First-principles data

Compound & Case & Functional & Remark & Smallest-magnitude principal value of the ²⁷Al hyperfine tensor [MHz] & Aluminum-27 A-tensor principal value ranked second by magnitude [MHz] & Largest-magnitude principal component of A(²⁷Al) [MHz] \\
\hline
α-Al2O3 & Y–vacancy defect pair (Y_Al–Va_O), charge +1, spin 1/2, about C1 symmetry, nucleus: Al with 5 O at 1.82 to 1.95 Å, with the most spin & hybrid DFT (HSE06) & the isotropic part lacks core polarization & 162 & 162 & 211 \\
AlN & Hf–vacancy defect pair (Hf_Al–Va_N), charge 0, spin 1, about Cs symmetry, nucleus: Al with 3 N at 1.90 to 1.92 Å, 2.92 Å from the atom with the most spin, mean of 2 alike & hybrid DFT (HSE06) & the isotropic part lacks core polarization & 89.7 & 91.6 & 116 \\